Computed values

Compound; Symmetry; Case; Functional; Remark; Result
Ru(0001) (clean surface); -; "bis(ethylcyclopentadienyl)ruthenium adsorbed on a full inhibitor layer of trimethoxy(propyl)silane (bound by Si(nPr)(OMe)3 → SiC6H15O3* + ½ H2; 1.9 per nm²), less one molecule per cell,, 1.57 nm² cell, gas at 10 Pa"; transition-state theory on r²SCAN+rVV10; "not checked against measurements; with estimated vibrations"; log10 θeq of the intact molecule at 250 °C, neglecting reactions -0.4
wurtzite GaN; -; antisite N on the Ga sublattice, net spin 0 μB at charge +2 and 1 μB at charge +1, in a metastable form at charge +1; HISS; this method missed its lab check; "(1+/2+) defect level above the top of the valence band 1.32 eV; (1+/2+) defect level below the bottom of the conduction band 2.74 eV"
Al + Ba system (two neutral atoms in free space); -; lowest electronic state found, classical scattering by the repulsive part of the potential, by centre-of-mass energy; scalar-relativistic Hartree-Fock; not checked against measurements; "elastic momentum-transfer cross section Qm at 100 eV 4.71 Å²; elastic momentum-transfer cross section Qm at 300 eV 2.56 Å²; elastic momentum-transfer cross section Qm at 1000 eV 1.25 Å²; elastic momentum-transfer cross section Qm at 3000 eV 0.588 Å²"
gas-phase reaction TaCl4 → TaCl3 + Cl; -; -; a collision-limit estimate on CCSD(T)//PBE0-D3(BJ); "not checked against measurements; a ground state's spin is unsure"; "maximum possible log10 k∞ at 200 °C, k∞ in s⁻¹ -28.8; maximum possible log10 k∞ at 300 °C, k∞ in s⁻¹ -21.0; maximum possible log10 k∞ at 400 °C, k∞ in s⁻¹ -15.4"
interfacial H at coincident Ir(111)/TiN(001); -; one solute atom per 1.02 nm², matched at 16:11 surface cells, rotated by 4.3°, TiN strained by 3.6% and 0.3%; r2SCAN meta-GGA; "this method missed its lab check; an idealized interface, with no sites tried inside the TiN"; "change in Griffith work of interfacial separation per solute atom (Rice-Wang, negative if embrittling), solute on the TiN fracture surface 0.01 eV; ΔW_sep/A, solute on the TiN fracture surface 0.00 J/m2"
SiH₂Cl₂(a) → SiH₂Cl(a) + Cl(a) on NiSi(111)-Ni/Si; -; -; harmonic transition-state theory on RPBE//rev-vdW-DF2; "the saddle is mainly another motion than the bond's breaking; further bonds break past the saddle"; "log₁₀(k_−1/s⁻¹), reverse step, per site with θ = 1 for each reacting adsorbate, T = 300 °C -2.6; log10 of the reaction probability per gas-surface collision at 300 °C -10.2"
interstitial O in amorphous In-Ga-Zn oxide (In:Ga:Zn = 3:1:1); -; at a site where it rests at charge 0 as a peroxide ion, with O bonded to In at 2.11 Å, In at 2.11 Å, and O bonded to Zn at 2.06 Å, In at 2.15 Å; r2SCAN meta-GGA; "a learned potential made the glass; not checked against measurements, and a related check on crystals missed; one site in one model"; (2-/0) defect level above the top of the valence band 0.49 eV
Si(111) with every atop Si site capped by one H atom; -; ordered monolayer of the alkene C12H7F17 (Si-H* + R-CH=CH2 → Si-CH2CH2R*, R = 1H,1H,2H,2H-perfluorodecyl), 2.23 molecules per nm², 2 per cell; optB88-vdW on rev-vdW-DF2 geometries; "this kind of calculation missed its lab check; such changes were mostly too negative"; WF shift vs. uncoated substrate (flat-band vacuum-level step) -0.12 eV
interstitial H near the interface of amorphous HfO2 on amorphous InGa3Zn2O8; -; 0.2 Å into the amorphous InGa3Zn2O8 from interface 1, bonded to 1 O at charge +1, bonded to 1 Hf + 1 Zn at charge -1; r2SCAN meta-GGA; "one site in one model; a metastable level in HSE06; the same calculation in HSE06 missed its lab check"; Et − Ev (0/-1), a-InGa₃Zn₂O₈ 1.52 eV
tetragonal (P42/nmc) ZrO2 with Ce on 6.25% of the cation sites; -; clamped to the polar phase's (001) plane at -1% biaxial strain, in its own lowest orientation, one quasi-random Zr30Ce2O64 cell; r²SCAN+rVV10; this method missed its lab check; total energy difference with respect to the Pca2_1 ferroelectric film 14.6 meV per formula unit
amorphous HfO₂ with 6.7×10¹⁴ OH/cm²; -; "reaction [C4H9S]* + Hf(NMe2)4 → NMe2* + [C4H9S]Hf(NMe2)3 (Hf(NMe2)4 = tetrakis(dimethylamido)hafnium) at a full inhibitor layer of butanethiol (bound by BuSH + OH* → C4H9S* + H2O; 3.3 per nm²), 1.19 nm² cell, gas at 10 Pa"; transition-state theory on ωB97M-V//r²SCAN+rVV10; "not checked against measurements; from a constrained structure, not a true saddle; one patch of a glass that a learned potential made; with estimated vibrations"; "log10 of the site-normalised net rate (s⁻¹) at 150 °C, parallel reactions not considered -7.3; log10 of the site-normalised net rate (s⁻¹) at 250 °C, parallel reactions not considered -7.4; log10 of the site-normalised net rate (s⁻¹) at 350 °C, parallel reactions not considered -7.5"
bare NiAl(110) surface; -; "reaction [C6H6N]* + Hf(NMe2)4 → NMe2* + [C6H6N]Hf(NMe2)3 (Hf(NMe2)4 = tetrakis(dimethylamido)hafnium) at a full inhibitor layer of aniline (bound by aniline → C6H6N* + ½ H2; 4.3 per nm²), 0.92 nm² cell"; rev-vdW-DF2//r²SCAN+rVV10; "not checked against measurements; an inhibitor lifts off the surface, over an unknown barrier; from a constrained structure, not a true saddle; its electronic state is in doubt"; "transition-state energy relative to the separated reactants 3.97 eV; ETS − EIS, with the adsorbed state as initial state (IS) 4.65 eV"
amorphous In-Ga-Zn oxide (In:Ga:Zn = 4:1:1); -; In atom (bonded to 5 O at 2.05 to 2.31 Å), defect-free, quenched sample 2; r²SCAN with semicore states; "such values missed their lab check, which had only other elements; a learned potential made the glass"; nuclear quadrupole interaction constant C_Q(¹¹⁵In) -186 MHz
wurtzite GaN containing 33.3 at.% dysprosium relative to total cations; -; stress-free, one quasi-random Ga32Dy16N48 cell; r²SCAN+rVV10; this method missed its lab check; "in-plane optical dielectric constant (perpendicular to c) 6.10; εzz^∞ (z ∥ c) 6.15"
Al₀.₆₇Sc₀.₃₃N:Ca,Hf (2.08 and 2.08 cat%, respectively), layered hexagonal structure with the layers fixed flat; -; stress-free, one quasi-random Al30Sc16HfCaN48 cell; r²SCAN+rVV10; -; "mean atomic charge of Al from Bader analysis 2.51 e; mean atomic charge of Sc from Bader analysis 1.88 e; mean atomic charge of Ca from Bader analysis 1.38 e; mean atomic charge of Hf from Bader analysis 2.36 e; mean atomic charge of N from Bader analysis -2.27 e"
gaseous CH2NMe2⁻; -; singlet, anion of: dimethylaminomethyl radical; ωB97X-D3(BJ); the ion is at best metastable; zero-point energy EZP 2.853 eV
amorphous SiO2 with 4.1 OH per nm²; -; "HfCl4 adsorbed on a full inhibitor layer of butylphosphonic acid (bound by BuPO3H2 + OH* → PC4H10O3* + H2O; 3.4 per nm²), 1.45 nm² cell"; rev-vdW-DF2//r²SCAN+rVV10; "not checked against measurements; includes a rearrangement of the surface; one patch of a glass that a learned potential made; the slab has a lower form"; molecular adsorption energy (negative if bound) -1.62 eV
gas-phase ion-pair formation e⁻ + IrH(chd) → IrH⁻ + chd⁺ + e⁻; -; chd: 1,3-cyclohexadiene; B2GP-PLYP-D3(BJ)//ωB97X-D3(BJ); "not checked against measurements; spin-contaminated"; thermodynamic threshold (T = 0 K) 10.19 eV
amorphous oxide of In and Zn in the atomic ratio 1:3; -; "O atom (bonded to 1 In and 3 Zn; 3.22 Å from the defect) at an O vacancy (charge 0; the missing O was bonded to 3 In and 1 Zn; nearest metals In at 2.0 Å, In at 2.0 Å, In at 2.7 Å, Zn at 2.7 Å and Zn at 2.9 Å)"; HSE06 on r²SCAN geometries; "such values missed their lab check; a learned potential made the glass; it may ionize in a larger cell"; ¹⁷O quadrupolar coupling constant C_Q 4.50 MHz
gas-phase ion-pair formation e⁻ + SiCl4(NHMe2) → SiCl4⁻ + HNMe2⁺ + e⁻; -; -; ωB97M-V//ωB97X-D3(BJ); not checked against measurements; thermodynamic threshold (T = 0 K) 7.71 eV
aqueous reaction of water with the GaAs model cluster Ga(OH)₂(H₂O)-AsH₂ that breaks the Ga–As bond; -; 2 further explicit waters, in pure water, hydrolysis; ωB97M-V/SMD//B3LYP-D4; "this method missed its lab check; includes the metal's uptake of water; the metal may hold too few waters"; "ΔGRC relative to isolated reactants (T = 25 °C) 1.3 kJ mol⁻¹; G(TS1) − G(separated reactants) for H transfer at 25 °C 80.6 kJ mol⁻¹; ΔG of INT relative to isolated reactants at 25 °C (bond uncleaved, no new non-water ligand on the metal) 31.6 kJ mol⁻¹; free energy of the product complex with respect to the isolated reactants at 25 °C 10.5 kJ mol⁻¹"
single In atom on unsupported monolayer hexagonal BN with one B vacancy at 2% equibiaxial tensile strain; -; where it lands, in a periodic sheet of 71 atoms; r²SCAN+rVV10; -; "highest occupied eigenvalue aligned to the electrostatic vacuum potential on the atom's side -5.64 eV; LUMO energy referenced to vacuum at the atom-bearing face -3.52 eV"
parallel bilayer of HfSe2 on GaSe midway between AbbA BcA and AbbA CaB stacking; -; sites lettered from the bottom, anions in capitals, strained to a common lattice; HSE06-D3(BJ) on r²SCAN+rVV10 geometries; not checked against measurements; Δφ (electrostatic potential in vacuum, above minus below) -12.5 mV
cubic diamond (C); -; substitutional Ba dopant, neutral, 1e20 defects/cm³; r²SCAN + T-matrix and Boltzmann transport; this method missed its lab check; "κ_lat at 300 K with the defects modeled as pure mass disorder 513 W/m-K; lattice thermal conductivity κL at 300 K including only the force-constant perturbation of the defect 734 W/m-K"
Σ17 [001](530) STGB of an fcc rhodium bicrystal; -; -; r2SCAN meta-GGA; not checked against measurements; interfacial work of separation 3.95 J/m2
organosilicate glass (SiCOH) with two methyl groups to three Si (modelled as Si27C18O45H54); -; one CO2 molecule, at one cell's lowest site, centred 2.54 Å from the nearest atom of the undisturbed glass, closest contact O to H 2.63 Å, at rest; r²SCAN+rVV10; the glass is a bond-switching model; "net AIM charge on the molecule -0.02 e; largest bond distance within the molecule 1.170 Å; maximum host-atom displacement 0.29 Å; glass deformation energy E_def 0.02 eV"
splitting of chemisorbed SiBr₂Cl₂ into adsorbed SiBr₂Cl and a chlorine adatom on Si-terminated WSi₂(112) with the tetragonal structure; -; -; harmonic transition-state theory on RPBE//rev-vdW-DF2; a lower path, on which other bonds change too, may exist; "log₁₀(k_−1/s⁻¹), reverse step, per site with θ = 1 for each reacting adsorbate, T = 300 °C -6.7; log10 of the reaction probability per gas-surface collision at 300 °C -13.1"
vacancy-compensated Cd-doped Pca2₁ ZrO₂, Cd on 3.12% of cation sites and vacancies on 1.56% of O sites; -; stress-free, one quasi-random Zr31CdO63 cell; r²SCAN+rVV10; -; "Cd effective coordination number 5.7; mean bond distance of Cd to its bonded neighbours 2.277 Å; Zr effective coordination number 6.7; mean bond distance of Zr to its bonded neighbours 2.143 Å; O effective coordination number 3.4; mean bond distance of O to its bonded neighbours 2.144 Å"
Cu(111) (clean surface); -; "reaction HfCl4 → HfCl3* + Cl* at a full inhibitor layer of acetic acid (bound by AcOH → C2H3O2* + ½ H2; 6.7 per nm²), 1.48 nm² cell"; r²SCAN+rVV10; "not checked against measurements; from a constrained structure, not a true saddle; the inhibitors move aside, over an unknown barrier; the top may be a constrained point on the way into the layer"; "transition-state energy relative to the separated reactants -0.61 eV; ΔETS, inhibited minus uninhibited surface, each at its best site 0.50 eV"
layered h-GaN (constrained flat) with 41.7% Sc on the cation sublattice and the dopants restricted to every other c-plane; -; stress-free, Ga28Sc20N48 cell; r²SCAN+rVV10; -; "volume per cation 23.83 Å³; lattice constant ratio (c/a) 1.278"
interstitial oxygen at the coincidence interface joining the (110) face of tetragonal MoSi₂ to the nitrogen-terminated (0001) face of TaN in the WC structure; -; one solute atom per 0.71 nm², matched at 4:9 surface cells, rotated by 0.1°, TaN strained by 2.8% and 2.5%; DFT (PBEsol); "not checked against measurements; an idealized interface, with no sites tried inside the TaN"; ground-state-site segregation energy from an interstitial site in bulk MoSi₂ (negative if energetically favourable) -4.05 eV
β-Si₃N₄; P6₃/m; interstitial Pt, charge +1, spin 1/2, about Ci symmetry, nucleus: Si with 4 N at 1.71 to 1.77 Å, 2.8 Å from the atom with the most spin, mean of 2 alike; HSE06 hybrid DFT; -; "N↑ − N↓ in the atom's Voronoi cell -0.002 electrons; s-projected spin magnetization within the atom's PAW sphere -0.001 electrons; p-orbital spin population in the atom's PAW sphere -0.002 electrons; atomic d spin population ρd (PAW sphere) 0.001 electrons"